DFT results

Within r2SCAN+rVV10, an O atom (bonded to C and Ta; one of 5 alike) of intact adsorbed Ta(OEt)5 on α-cristobalite SiO2(101) with 4.9 single silanols per nm² (coverage 0.61 per nm²) is found to have a r(O-C) of 1.41 angstrom, a r(O-Ta) of 1.90 angstrom and a height above the topmost non-hydrogen atom of the adsorbate-free surface of 2.2 angstrom. An O atom (bonded to C and Si, and to Ru of the surface) of intact adsorbed SiMe3(OMe) on clean Ru(0001) surface (coverage 0.99 per nm²) was studied in r2SCAN+rVV10, where its r(O-C) equals 1.44 angstrom, its r(O-Si) equals 1.70 angstrom, its length of the O-Ru bond to the substrate equals 2.33 angstrom and its height above the topmost non-hydrogen atom of the adsorbate-free surface equals 2.4 angstrom. Within r2SCAN+rVV10, an O atom (in C8H11O2Si; bonded to C and Si, and to Hf of the surface; one of 2 alike) of the adsorbed product of the step O-H* + SiPh(OMe)3 → O-SiPh(OMe)2* + MeOH on hydroxylated (-111) surface of monoclinic HfO2 with 2.3 terminal and 2.3 bridging OH groups per nm² (coverage 0.76 per nm²) (remark: the product may have lower forms) is found to have a r(O-C) of 1.44 angstrom, a r(O-Si) of 1.77 angstrom, a length of the O-Hf bond to the substrate of 2.21 angstrom and a height above the topmost non-hydrogen atom of the adsorbate-free surface of 0.3 angstrom.